ωB97X-D3(BJ) gives gaseous SiI(NMe2)3⁺ (doublet, cation of: tris(dimethylamino)iodosilane) a ∠(N–Si–N)_max of 111 degrees.